According to r²SCAN, Hf3CN2 (P-3m1) has a states at the Fermi level of 0.26 per eV per atom.

According to r²SCAN, MgNiPdSn (F-43m) has a states at the Fermi level of 0.42 per eV per atom.

According to r²SCAN, tetragonal Ti5TaCo4 (#123) has a states at the Fermi level of 0.68 per eV per atom.

According to r²SCAN, cubic MnRhZn2 (#225) has a states at the Fermi level of 0.28 per eV per atom.

According to r²SCAN, orthorhombic AgSnP14 (#62) has a states at the Fermi level of 0.25 per eV per atom.

At the r²SCAN level, ScNiSi (Pnma) shows a states at the Fermi level of 0.43 per eV per atom.

At the r²SCAN level, CoSn2 (C2/m) shows a states at the Fermi level of 0.40 per eV per atom.

At the r²SCAN level, Sr3In2Sn2 (C2/m) shows a states at the Fermi level of 0.34 per eV per atom.

According to r²SCAN, B2 DyMg has a states at the Fermi level of 1.28 per eV per atom.

According to r²SCAN, monoclinic Lu2Mo2C3 (#12) has a states at the Fermi level of 0.29 per eV per atom.

According to r²SCAN+rVV10, orthorhombic Ag3TeS4 (#31) has a states at the Fermi level of 0.36 per eV per atom.

According to r²SCAN+rVV10, tetragonal InSb3 (#129) has a states at the Fermi level of 0.24 per eV per atom.

According to r²SCAN, orthorhombic La2RuPd (#38) has a states at the Fermi level of 0.43 per eV per atom.

According to r²SCAN, tetragonal Y2Pd3PtGa4 (#115) has a states at the Fermi level of 0.58 per eV per atom.

According to r²SCAN, hexagonal Zr5CuPb3 (#193) has a states at the Fermi level of 0.68 per eV per atom.

At the r²SCAN level, tetragonal MgPt9Sn2 (#123) shows a states at the Fermi level of 0.59 per eV per atom.